Calculated properties

1. acac ligand detachment from Rh(acac)3* to give Rh(acac)2* + acac* on Rh(211) with O preadsorbed at 5.6 × 10¹⁴ atoms/cm², 1.78 nm² cell, acac: acetylacetonate: harmonic transition-state theory on r2SCAN+rVV10//rev-vdW-DF2 (remark: the same calculation in rev-vdW-DF2 missed its lab check on clean surfaces' barriers; DFT didn't follow the whole path; the slab's lower magnetic state isn't used; may be too fast, as any rise to the separated fragments isn't counted) log10 of the forward rate constant in s⁻¹ at 200 °C 2.6, log10 of the forward rate constant in s⁻¹ at 300 °C 4.6, log10 of the forward rate constant in s⁻¹ at 400 °C 6.1
2. CH2CH(O)CCH* + O* → CHCCH(CH)O* + OH* step on the (100) surface of Ir: harmonic transition-state theory on RPBE//rev-vdW-DF2 lg(kf/s⁻¹) at 200 °C, site-normalised, unit coverages 2.6, lg(kf/s⁻¹) at 300 °C, site-normalised, unit coverages 4.5, lg(kf/s⁻¹) at 400 °C, site-normalised, unit coverages 5.8, log10 of the backward rate constant in site⁻¹ s⁻¹ at 300 °C and unit coverages 2.5
3. CH3CH2I(ads) → CH2CH2I(ads) + H(ads) on Ru(0001) at a CH2CHCH2 precoverage of 2.9 nm⁻², slab cell with a surface area of 1.02 nm²: harmonic transition-state theory on rev-vdW-DF2 (remark: this method missed its lab check on clean surfaces' barriers) log10 of the forward rate constant in s⁻¹ at 200 °C 3.8, log10 of the forward rate constant in s⁻¹ at 300 °C 5.3, log10 of the forward rate constant in s⁻¹ at 400 °C 6.3
4. the reaction MoF6* → MoF5* + F* on Mo(110) precovered with 10.7 O per nm², 1.12 nm² cell: harmonic transition-state theory on r2SCAN+rVV10//rev-vdW-DF2 (remark: the same calculation in rev-vdW-DF2 missed its lab check on clean surfaces' barriers; the layer rearranges into a higher form than its reference, and a lower one may exist; an adsorbed state may be short-lived; the layer has a lower arrangement that the search missed) log10 of the forward rate constant in s⁻¹ at 200 °C 9.8, log10 of the forward rate constant in s⁻¹ at 300 °C 10.3, log10 of the forward rate constant in s⁻¹ at 400 °C 10.6